[DFT-r2SCAN] Ag2Al2Sc3 (Cmmm, orthorhombic): shear modulus = 38.6 GPa, modulus of elasticity = 99.9 GPa, Poisson ratio (ν) = 0.29, theoretical density = 4.96 g/cc, bulk modulus B = 80.0 GPa, universal anisotropy = 1.0